DFT results

At the DFT-r2SCAN level, ordered Mg0.5Zn0.5Zr (P4/mmm, tetragonal) shows a bulk resistivity × MFP, c direction of 18.10 10⁻¹⁶ Ω m². At the rVV10 level, GeS (P3m1) shows an a of 3.602 Å, a unit cell dimension c of 4.294 Å, a ρ_calc of 3.602 g/cc and a mean nearest-neighbor separation of 2.483 Å. When GeS (amorphous) is measured, the density is 3.31 g/cm³ (red-brown form, specific gravity). According to DFT-r2SCAN, ZnIn4N4S (R3m, rhombohedral) (+1% biaxial strain in the (0001) plane) has an a of 3.612 Å, a unit cell dimension c of 43.85 Å, a ρ_calc of 6.162 g/cc, a mean nearest-neighbor separation of 2.149 Å, a shortest bond length from N to its first coordination sphere of 1.952 Å and a longest N bond length in the first coordination shell of 2.195 Å. At the DFT-r2SCAN level, paramontroseite VO2 (Pnma) (+5.4% shear strain between [001] and [100]) shows a mean nearest-neighbor separation of 1.845 Å, a shortest bond length from O to its first coordination sphere of 1.830 Å and a longest O bond length in the first coordination shell of 2.126 Å. According to PET-OMat-S (machine-learned potential), PtCuZn (I4mm, tetragonal) has a second-order elastic constant C44 of 91.38 GPa, a Poisson's ratio from the Hill-averaged bulk and shear moduli of 0.365, a vL (polycrystal) of 4.083 km/s, a S-wave velocity of the polycrystalline material of 1.883 km/s and a θD from elastic constants of 263.8 K. According to DFT-r2SCAN, In4PSb3 (R3m) (-4.5% biaxial strain in the (0001) plane) has a (0001) out-of-plane strain of 2.788 %. At the DFT-r2SCAN level, ZrAuCl6 (P-1, triclinic) (remark: doubtful: it includes the strain energy of another functional's geometry) shows a heat of formation of -1.37 eV per atom. According to MACE-MPA-0 (machine-learned potential), Zr4Si2CN (P-3m1, trigonal) has a volume per atom of 15.9 Å³ per atom. At the DFT-r2SCAN level, La4N3 (I4/mmm) shows a heat of formation of -1.30 eV per atom. According to DFT-PBEsol, CdTiTa (P4/nmm) has a compression modulus of 116 GPa. At the HSE06+D3(BJ) level, DySBr (Pmmn, orthorhombic) shows a calculated band gap of 3.35 eV. At the HSE12s level, YHfAg4 (Cmmm, orthorhombic) shows a calculated band gap of 0.00 eV. According to DFT-PBEsol, Ta2NbRu (P4/mmm, tetragonal) has a density of states N(E) averaged over approximately EF ± 0.2 eV of 0.504 states/eV per atom and a mean carrier speed at the Fermi energy of 5.599 10⁵ m/s. At the r2SCAN+D3(BJ)-ATM level, GaVO4 (I4_1/amd, tetragonal) (on the lattice of ScVO4) shows a calculated minimum direct energy gap of 2.839 eV. At the r2SCAN+D3(BJ) level, In2Ga6Se7S (P3m1, trigonal) (+0.5% biaxial strain in the (0001) plane) shows an a of 3.812 Å, a unit cell dimension c of 32.49 Å, a ρ_calc of 5.006 g/cc, a mean nearest-neighbor separation of 2.488 Å, a shortest bond length from In to its first coordination sphere of 2.596 Å and a longest In bond length in the first coordination shell of 2.609 Å. At the r2SCAN+rVV10 level, VGe2I6 (C2/m) shows a ρ_calc of 5.125 g/cc, a mean nearest-neighbor separation of 2.916 Å, an a of 15.51 Å, a unit-cell edge length b of 4.168 Å, a unit cell dimension c of 9.956 Å and a cell angle beta (conventional cell) of 105.4 degrees.